First-principles data

Within ωB97X-D3(BJ), gaseous MnCp(CO)2(PF3)⁻ (doublet, anion of: dicarbonyl(cyclopentadienyl)(trifluorophosphine)manganese) is found to have a zero-point energy E_ZP of 2.991 eV.
The reaction Ag* + Cl* + CH3OH(g) → Ag vacancy + Ag(OCH3)(g) + HCl(g) at a top Ag atom (originally bonded to 4 Cl) on AgCl(100) (1.81 nm² cell) was studied in ωB97M-V//r²SCAN+rVV10 (remark: r2SCAN+rVV10 missed its lab check on which materials etch; the whole slab distorted, so it may not be the real surface), where its total reaction energy per atom removed equals 4.82 eV.
Ga on Ge's site next to a vacancy of Ge in diamond-cubic Ge (Fd-3m) (in its lowest form at each charge) was studied in HSE06 (remark: the spin is unsure), where its trap level E_t − E_v (0/−) equals 0.14 eV, its ∂(ε(0/-1) − E_VBM)/∂P equals -2 meV/GPa and its rate of change with pressure of E_C − E_T for the (0/-1) level equals 53 meV/GPa.
vacancy-compensated Sc-doped Pca2₁ HfO2, Sc on 6.25% of cation sites and vacancies on 1.56% of O sites ((001) film at +3% biaxial strain, one quasi-random Hf30Sc2O63 cell, uniform polarization reversal with oxygen crossing the cation planes, through Pbcm) was studied in GGA-PBEsol (remark: not checked against measurements), where its energy barrier for polarization reversal equals 169.7 meV per formula unit, its energy of the switched state referenced to the as-built state, dopants staying on the same sites equals 2.4 meV per formula unit and its P_sp (half the switching charge along c) equals 71.9 μC/cm2.
the loss of H⁺ from [Ce(C2H6O7P2)(H2O)6]⁺ to give [Ce(C2H5O7P2)(H2O)6] in water (ligand, in any protonation state: 1-hydroxyethane-1,1-diphosphonate) was studied in r²SCAN-D4/SMD//B3LYP-D4 with no outer waters and a literature proton hydration energy (remark: the same calculation in ωB97M-V/SMD missed its lab check; the method's mean absolute error on like measurements is 4.0 log units; Ce's f orbital was held fixed, which can move it by several kJ/mol), where its acid dissociation exponent at 25 °C equals 2.4.
the reaction Si2H6* + F* → SiH3SiH2* + HF* on Si-terminated IrSi(011) (axes b < a < c) precovered with 5.1 F per nm² (1.57 nm² cell) was studied in optB88-vdW//rev-vdW-DF2 (remark: the same calculation in rev-vdW-DF2 missed its lab check on clean surfaces' barriers; an adsorbed state may be short-lived; it may split as it lands; the surface itself rearranges; the layer rearranges into a higher form than its reference, and a lower one may exist; the barrier may be too high, as the path starts above the reactants' lowest state; the saddle has no imaginary mode on a rigid slab; DFT didn't follow the whole path), where its activation energy relative to the separately adsorbed reactants equals 0.94 eV.
a regular Ge-Ge bond with added H and F near the interface of GeO2 on Ge(001) (1.1 Å into the Ge from interface 1) was studied in HISS (remark: one site in one model; not checked against measurements), where its ΔE_pass vs. H2 and F2 molecules, Fermi level at the Ge midgap (exothermic < 0) equals -3.02 eV and its passivation reaction energy (negative if exothermic) from HF (Fermi level at mid-gap of Ge) equals 0.03 eV.
A surface Ru atom (bonded to O and 9 Ru, and to C of the adsorbate; 1.1 Å below the adsorbate-free surface's top heavy atom; one of 2 alike) beside intact adsorbed CF2 on (0001) face of ruthenium with 25% of its hcp hollows filled by oxygen in a 2×2 superstructure (coverage 0.99 per nm²) was studied in RPBE ΔSCF on r²SCAN+rVV10 geometries (remark: its lab check passed, but had no case like this; at best metastable, as a reacted form is lower), where its Ru 3d5/2 BE (vs. E_F, one-point calibration to experiment) equals 280.07 eV and its Ru 3d5/2 CLS relative to the substrate component equals 0.08 eV.
Within HSE06, a substitutional Mn impurity at the Ba site (MnBa) in rhombohedral BaTiO3 is found to have a nearest-neighbour Mn–O distance, charge state +5 of 1.56 angstrom, a Mn displacement from the ideal lattice site, charge state +5 of 1.24 angstrom, a nearest-neighbour Mn–O distance, charge state +1 of 1.89 angstrom, a Mn displacement from the ideal lattice site, charge state +1 of 1.36 angstrom, a nearest-neighbour Mn–O distance, charge state 0 of 2.14 angstrom and a Mn displacement from the ideal lattice site, charge state 0 of 0.89 angstrom.
A Sn–Sb defect pair (SnGe–SbSi) in zincblende SiGe (an ordered alloy, charge +1, atom: Sn with 3 Si at 2.53 Å and 1 Sb at 2.75 Å, part of the defect) was studied in PBEsol ΔSCF on r²SCAN geometries (remark: such values missed their lab check, which had only other elements; the reference defect: metastable, as the same atoms form a lower defect; one k-point can split like atoms by about 0.3 eV), where its Sn 3d XPS chemical shift vs. Sn on the Ge site (q = 0) equals 0.48 eV.
SiHCl3* → SiHCl2* + Cl* on Nb-precovered, Si-terminated NbSi2(10-12) (16.9 Nb/nm²) (1.53 nm² cell) was studied in rev-vdW-DF2 (remark: this method missed its lab check on clean surfaces' barriers; the surface itself rearranges; the layer rearranges into a lower form than its reference; an adsorbed state may be short-lived; it may split as it lands; counts from the reactant's rearranged layer; the layer is metastable; the path may rise further; only an estimate, as no saddle converged; a reactant or product has no intact minimum), where its activation energy from the adsorbed reactant equals 0.23 eV.
EtOH adsorbed on GaN(10-10), with one F on each top Ga and one H on each top N (coverage 1.01 per nm², intact) was studied in r²SCAN+rVV10, where its min. d(H···O), H-bond with surface N-H as the donor equals 2.03 angstrom and its largest-magnitude change in C-O bond length on adsorption (signed) equals 0.015 angstrom.
The recoil ejection of HfCl from the surface of rearranged form of bare monoclinic HfO2(001), then modified (added HCl: 5.7 per nm²) (kick along the outward normal to the group HfCl as a whole, which has 5 Hf-O and 1 Hf-Cl bonds to the surface and whose Hf lies 2.21 Å below the highest atom, 1.06 nm² cell at 0 K) was studied in r²SCAN molecular dynamics (remark: not checked against measurements; may be off, as the trajectory didn't conserve energy well; it passes close to another atom; the threshold for a recoil of one of its atoms alone could be quite different), where its threshold recoil energy at which the Hf leaves as HfCl2(OH)2 equals 15.0 eV.
a shorted capacitor of polar (Pca21) HfO2 (001) between Ti-ended TiN(111) electrodes (8 cation planes thick, rock-salt TiN strained to fit the film, abrupt single-domain model, polarization counted from cubic fluorite, with 1/2 O removed and 1/2 F added for each outermost cation at its top interface, polarized toward the top interface) was studied in RPBE on r²SCAN+rVV10 geometries (remark: not checked against measurements; includes any change in the interface's reconstruction), where its energy change from the stoichiometric interface (relative to O2 and F2 at 0 K, uncorrected) equals 0.55 eV per O replaced.
Interstitial H (charge +1; 1.7 Å into the amorphous SiO2 from the interface; nearest its centre are H at 0.0 Å, O at 1.0 Å and Si at 2.3 Å) in a stack of amorphous SiO2 with an amorphous Hf0.5Zr0.5O2 overlayer was studied in PBEsol on HSE06 geometries (remark: atoms' shifts narrowly missed their lab check; one small model of the interface), where its defect-induced initial-state O 1s CLS of a single atom at 1.0 Å from the centre of the defect equals 2.40 eV, its defect-induced initial-state Si 2p CLS of a single atom at 2.3 Å from the centre of the defect equals 0.90 eV, its defect-induced initial-state O 1s CLS of a single atom at 2.3 Å from the centre of the defect equals 0.62 eV, its defect-induced initial-state O 1s CLS of a single atom at 2.4 Å from the centre of the defect equals 0.54 eV, its defect-induced initial-state O 1s CLS of a single atom at 2.7 Å from the centre of the defect equals 0.65 eV and its defect-induced initial-state O 1s CLS of a single atom at 2.8 Å from the centre of the defect equals 0.36 eV.
A free-standing 0.61 nm thick (110) film of Mo3Al (Pm-3n) (7 atomic layers, both faces Mo-terminated and cut 0.87 Å above the next Al layer) was studied in RPBE on rescaled r²SCAN geometries (remark: not checked against measurements), where its energy per atom relative to the bulk crystal at 0 K (excess atoms referenced to Al metal) equals 0.741 eV atom⁻¹ and its E_excess/A_nominal at 0 K (surplus atoms vs. metallic Al) equals 2.36 J/m².